Computed values

r2SCAN ΔSCF on r2SCAN+rVV10 geometries gives a surface Co atom (bonded to H and 9 Co; level with the adsorbate-free surface's top heavy atom; one of 2 alike) beside the adsorbed product of the step NH3 → NH2* + H* (NH3 dissociates at a bond to H) on adsorbate-free Co (0001) facet (coverage 1.19 × 10¹⁴ cm⁻²) (remark: the product may have lower forms; about the mean of a spin-split line) a core-level Co 2p3/2 binding-energy shift (relative to the substrate's own line) of -0.04 eV, an initial-state part of the Co 2p3/2 shift (relative to the substrate's own line) of -0.07 eV and a final-state (screening) part of the Co 2p3/2 shift (relative to the substrate's own line) of 0.03 eV.

PBEsol ΔSCF on r2SCAN+rVV10 geometries predicts that a Co atom (bonded to N and 3 C) of intact adsorbed Co(CO)3(NO) on adsorbate-free Rh (111) facet (coverage 1.01 × 10¹⁴ cm⁻²) (remark: not checked against measurements; at best metastable, as a reacted form is lower; less sure for a transition metal in a compound) has a core-level Co 2p3/2 binding-energy shift (relative to Co bonded to N and 3 C in gaseous Co(CO)3(NO), after adding the adsorbate-free surface's work function) of -3.27 eV.